Simulation summary

the Mn-Co-Ni compound MnCoNi6 (P4/mmm) ([001] axis strained uniaxially by -1%) was studied in MEAM (force field), where its atomic volume equals 11.1 Å3/atom. Within r2SCAN meta-GGA, AuLiB2C2 (P-3m1) is found to have an atomic volume of 10.9 Å3/atom. cadmium indium gallium oxide (CdInGaO4) (Imma) was studied in DFT (PBE), where its atomic volume equals 13.2 Å3/atom. Within PET-OMat-S (machine-learned potential), the Ru-Ni-Al compound RuNiAl2 (P4/mmm) is found to have an atomic volume of 12.9 Å3/atom. Within DFT-LDA, Cd4HgTe5 (Imm2) is found to have an atomic volume of 32.6 Å3/atom. Cu5Cl4Br (I4/mmm) was studied in DFT (PBEsol), where its atomic volume equals 16.2 Å3/atom. ordered Zr0.5Hf0.5Si (P2_1/m) was studied in PET-MAD-S 1.6 (machine-learned potential), where its atomic volume equals 17.3 Å3/atom. ordered InP0.5As0.5 (P3m1) was studied in DFT (PBE), where its atomic volume equals 28.0 Å3/atom.